Calculated properties

Zn3S2Te (I-4m2) | PBEsol | incompressibility 68 GPa
GaAl3BAs5 (R3m, rhombohedral), +1.5% biaxial strain parallel to (0001), zero out-of-plane strain | PBEsol | strain energy per atom 5.182 meV atom⁻¹ | average in-plane normal stress (+ tensile, − compressive) 2.554 GPa
SrLa (P-6m2, hexagonal) | LDA | calculated energy gap 0.00 eV
ZrNbWAl9 (Fmm2, orthorhombic) | PBEsol | mean density of states in a window of roughly ±0.4 eV centred on EF 0.212 states/eV per atom | Hill shear modulus 104.6 GPa | VRH Young's modulus 248.1 GPa | Poisson's ratio (Voigt–Reuss–Hill average) 0.186 | vL (polycrystal) 7.112 km s⁻¹ | vt (polycrystal) 4.418 km s⁻¹
Mg2Cd2Zn2SO5 (C2, monoclinic) | HSE06 | calculated Eg^dir 1.930 eV
TiS2 (P4_2/mnm, tetragonal) | HSE06 | frequency of the lowest Γ-point optical mode (negative values denote imaginary frequencies) -73.42 cm⁻¹
K2CaMgAs2 (P-4m2, tetragonal) | N12 | mean atomic volume 29.0 Å³ per atom
TiO2 (Pna2_1, orthorhombic) | r2SCAN (remark: without LO-TO splitting) | top zone-centre optical mode 1010 cm⁻¹ [experimental value: TiO2 (rutile, P42/mnm): highest zone-centre phonon = 826 cm⁻¹ (Raman-active B2g mode)]